First-principles data

| Compound | Symmetry | Functional | Calculated density [g/cm3] | E_compound − E_competing phases [meV atom⁻¹] | Atomisation energy per atom [eV per atom] | Density of states at the Fermi level [per eV per atom] |
|---|---|---|---|---|---|---|
| orthorhombic Y₁₁Ni₄In₉ | Cmmm, orthorhombic | DFT-r2SCAN | 6.57 | -6 | 4.18 | 0.52 |